Simulation summary

Formula; Symmetry; Functional; Result; observed
K4RhSbCl12; P4/mmm; r²SCAN+rVV10 shifted to the HSE06 gap; "no(589 nm) 1.88; index of refraction for c-polarized light (589 nm) 1.59"; -
dysprosium orthovanadate; I4_1/a; r²SCAN shifted to the HSE06 gap; "no(589 nm) 2.27; index of refraction for c-polarized light (589 nm) 2.15"; -
MoPO4; Cmcm; r²SCAN+U shifted to the HSE06 gap; "n (E ∥ a, λ = 589 nm) 1.88; refractive index along the b axis at 589 nm 1.92; index of refraction for c-polarized light (589 nm) 1.96"; -
C7H6N4O2; P2_1/c; r²SCAN+rVV10 shifted to the HSE06 gap; "refractive index for 589 nm light polarised at an angle of 42° to the a-axis 1.76; refractive index along the b axis at 589 nm 1.86; 589 nm refractive index for polarization 44° off the c-axis 2.11"; -
C16H14N4O4; P-1; r²SCAN+rVV10 shifted to the HSE06 gap; "refractive index for 589 nm light polarised at an angle of 31° to the a-axis 1.94; 589 nm refractive index for polarization 28° off the c-axis 2.25; principal refractive index at 589 nm (47° from b) 2.84"; -
Zr2ON2; P1; r²SCAN shifted to the HSE06 gap; "principal refractive index at 589 nm (49° from b) 2.67; refractive index for 589 nm light polarised at an angle of 34° to the a-axis 2.71; n(589 nm, E nearly ⊥ ac) 2.72"; -
HgGa4P4Se; R3m; r²SCAN shifted to the HSE06 gap; "no(589 nm) 3.37; index of refraction for c-polarized light (589 nm) 3.54"; -
C15H18INO; P-1; r²SCAN+rVV10 shifted to the HSE06 gap; "589 nm refractive index for polarization 45° off the c-axis 1.66; refractive index for 589 nm light polarised at an angle of 15° to the a-axis 1.86; principal refractive index at 589 nm (30° from b) 1.93"; -
KPb2IO6; P21/c; r²SCAN shifted to the HSE06 gap; "refractive index along the b axis at 589 nm 2.07; 589 nm index of refraction with vibration direction nearly normal to (001) 2.07; refractive index for 589 nm light polarised at an angle of 9° to the a-axis 2.11"; -
YbHCl; P4/nmm; r²SCAN shifted to the HSE06 gap + spin-orbit coupling; "no(589 nm) 2.69; index of refraction for c-polarized light (589 nm) 2.35"; -
C13H10Cl2N2O; C2/c; r²SCAN+rVV10 shifted to the HSE06 gap; "589 nm refractive index for polarization 25° off the c-axis 1.70; refractive index along the b axis at 589 nm 1.79; refractive index for 589 nm light polarised at an angle of 30° to the a-axis 2.09"; -
manganese thorium iodide (MnThI6); P-31m; r²SCAN+U+rVV10 shifted to the HSE06 gap; "no(589 nm) 2.21; index of refraction for c-polarized light (589 nm) 2.31"; -
Na2Ba(SeO3)2; P-1; r²SCAN shifted to the HSE06 gap; "589 nm refractive index for polarization 18° off the c-axis 1.65; refractive index for 589 nm light polarised at an angle of 53° to the a-axis 1.78; principal refractive index at 589 nm (23° from b) 1.80"; -
MnTa3(PO4)6; P1; r²SCAN+U shifted to the HSE06 gap; "589 nm refractive index for polarization 58° off the c-axis 1.73; principal refractive index at 589 nm (40° from b) 1.73; refractive index for 589 nm light polarised at an angle of 30° to the a-axis 1.76"; -
cesium titanium telluride (Cs2TiTe3); Cmcm; r²SCAN+rVV10 shifted to the HSE06 gap; "n (E ∥ a, λ = 589 nm) 2.75; refractive index along the b axis at 589 nm 3.05; index of refraction for c-polarized light (589 nm) 2.64"; -
silver niobium sulfide (AgNbS3); P-1; r²SCAN+rVV10 shifted to the HSE06 gap; "RI at 589 nm (almost normal to the bc plane) 3.10; 589 nm refractive index for polarization 36° off the c-axis 3.54; principal refractive index at 589 nm (33° from b) 3.64"; -
sodium manganese sulfide (NaMnS2); Pmn2_1; r²SCAN shifted to the HSE06 gap; "n (E ∥ a, λ = 589 nm) 3.69; refractive index along the b axis at 589 nm 2.93; index of refraction for c-polarized light (589 nm) 2.51"; -
magnesium zinc oxide (Mg3ZnO4); Pmmm; r²SCAN shifted to the HSE06 gap; "n (E ∥ a, λ = 589 nm) 1.79; refractive index along the b axis at 589 nm 1.80; index of refraction for c-polarized light (589 nm) 1.79"; -
HfTiON2; I4mm; r²SCAN shifted to the HSE06 gap; "no(589 nm) 2.80; index of refraction for c-polarized light (589 nm) 2.21"; -
C3HAg2N3O3; C2/c; r²SCAN+rVV10 shifted to the HSE06 gap; "589 nm refractive index for polarization 27° off the c-axis 1.82; refractive index for 589 nm light polarised at an angle of 33° to the a-axis 2.13; refractive index along the b axis at 589 nm 2.14"; -
sodium scandium zirconium sulfide (Na3Sc3ZrS8); R-3m; r²SCAN shifted to the HSE06 gap; "no(589 nm) 2.70; index of refraction for c-polarized light (589 nm) 2.37"; -
Cu3Ga3SiSe8; P-4; r²SCAN shifted to the HSE06 gap; "no(589 nm) 3.15; index of refraction for c-polarized light (589 nm) 3.11"; -
C3H3O2N4I; P-1; r²SCAN+rVV10 shifted to the HSE06 gap; "RI at 589 nm (almost normal to the bc plane) 1.58; 589 nm refractive index for polarization 10° off the c-axis 1.99; principal refractive index at 589 nm (11° from b) 2.20"; -
NaNi2Mo2O10H3; C2/m; r²SCAN+U shifted to the HSE06 gap; "refractive index along the b axis at 589 nm 1.98; 589 nm refractive index for polarization 17° off the c-axis 1.98; refractive index for 589 nm light polarised at an angle of 42° to the a-axis 2.08"; -
SrCmVO4; Aem2; r²SCAN+U shifted to the HSE06 gap; "n (E ∥ a, λ = 589 nm) 2.49; refractive index along the b axis at 589 nm 2.41; index of refraction for c-polarized light (589 nm) 2.15"; -
Na3Ca2ReO6; C2/m; r²SCAN shifted to the HSE06 gap; "589 nm refractive index for polarization 9° off the c-axis 1.18; principal refractive index at 589 nm (29° from b) 1.58; refractive index for 589 nm light polarised at an angle of 32° to the a-axis 1.96"; -
germanium(II) sulfide; P4/m; r²SCAN+rVV10 shifted to the HSE06 gap; "no(589 nm) 3.36; index of refraction for c-polarized light (589 nm) 3.05"; GeS (Pnma): refractive index 3.267 (at 589 nm), refractive index 3.5 (single crystal, 298 K, zero-frequency limit, electronic part only)
Rb2CuBr2Cl4; I4/mmm; r²SCAN+rVV10 shifted to the HSE06 gap; "no(589 nm) 2.02; index of refraction for c-polarized light (589 nm) 2.46"; -
RbCrP2Se5S2; C2; r²SCAN+rVV10 shifted to the HSE06 gap; "RI (λ = 589 nm, ⊥ ab plane) 2.44; refractive index along the b axis at 589 nm 2.77; n (E ∥ a, λ = 589 nm) 2.77"; -
strontium silver sulfide (SrAg2S2); P-3m1; r²SCAN shifted to the HSE06 gap; "no(589 nm) 2.65; index of refraction for c-polarized light (589 nm) 2.77"; -
thallium samarium dysprosium sulfide (Tl4Sm3DyS8); R-3m; r²SCAN+rVV10 shifted to the HSE06 gap; "no(589 nm) 2.75; index of refraction for c-polarized light (589 nm) 2.82"; -
strontium vanadium oxide (Sr3V5O12); I4_1/acd; r²SCAN+U shifted to the HSE06 gap; "no(589 nm) 4.41; index of refraction for c-polarized light (589 nm) 2.53"; -